Calculated properties

| Compound | Space group | System | Theory | Remark | ²⁵Mg isotropic hyperfine coupling constant [MHz] | b(²⁵Mg) = (A∥ − a)/2 [MHz] |
|---|---|---|---|---|---|---|
| magnesium oxide (MgO) | Fm$\bar{3}$m | Ti substituting for Mg paired with B substituting for Mg (Ti$_{Mg}$–B$_{Mg}$), charge +1, spin 1, about C1 symmetry, nucleus: Mg with 5 O at 2.01 to 2.10 Å, 3.05 Å from the atom with the most spin | PBEsol on HSE06 geometries | the isotropic part lacks core polarization | -3.52 | -0.37 |